Simulation summary

PbN3Br (Pnma); r2SCAN (remark: doubtful); mean electron effective mass 0.65 electron masses
intermetallic FeCoPt$_{6}$ (Fm-3m); rVV10; computed band gap 0.0 eV
KBaSb (P63/mmc); PBEsol (remark: doubtful: the gap is so narrow that the bands may be inverted); mean electron effective mass 0.27 electron masses
intermetallic Mg$_{8}$YAg$_{4}$ (C2/m), Zn$_{Mg}$ (12-fold site), 1 out of 16; r2SCAN; density of states within about 0.4 eV of the Fermi level 0.452 states/eV per atom
Sb$_{4}$In$_{2}$SeS$_{7}$Cl$_{2}$ (P1); PET-OMAD-S (machine-learned potential); shear modulus (Hill average) 27.92 GPa; Young's modulus (Hill average) 70.53 GPa; highest zone-centre vibration of the computed cell 289.1 cm⁻¹; energy of mixing from Sb2InSe4Cl and Sb2InS4Cl in the C2/m structure 3.749 meV/atom; Poisson's ratio (Hill average) 0.263; longitudinal speed of sound in a polycrystal 4.127 km/s
intermetallic ScRh$_{4}$Ga$_{3}$ (R-3m), Pd$_{Rh}$ (8-fold site), 1 out of 16; r2SCAN; substitution energy 0.6 eV
In2AlGaS3Se, sheet; r2SCAN; mean electron effective mass 0.28 electron masses
V2Ti2O7 (P-1); MACE-MPA-0 (machine-learned potential); lowest optical phonon at the zone centre (negative if imaginary) 80.09 cm⁻¹
Sr2CdAs2 (Cmc21), (100) surface, 8.8 Å film; HSE06; surface energy 0.9 J/m²
BaLuAuTe3 (Cmcm); SevenNet-l3i5 (machine-learned potential); shear modulus (Hill average) 10.73 GPa; Young's modulus (Hill average) 29.03 GPa; highest zone-centre vibration of the computed cell 130.7 cm⁻¹; Poisson's ratio (Hill average) 0.352; longitudinal speed of sound in a polycrystal 2.490 km/s; transverse speed of sound in a polycrystal 1.189 km/s
intermetallic TaV$_{2}$Co$_{5}$ (I4/mmm), (100)-oriented surface, thickness t = 7.2 Å; BEEF-vdW; density of states within about 0.2 eV of the Fermi level 1.462 states/eV per atom
Cd$_{6}$SO$_{5}$ (R3); MACE-MPA-0 (machine-learned potential); shear modulus (Hill average) 17.34 GPa; Young's modulus (Hill average) 48.51 GPa; highest zone-centre vibration of the computed cell 427.9 cm⁻¹; energy of mixing from CdO and CdS in the P63mc structure 19.88 meV/atom; Poisson's ratio (Hill average) 0.399; longitudinal speed of sound in a polycrystal 4.146 km/s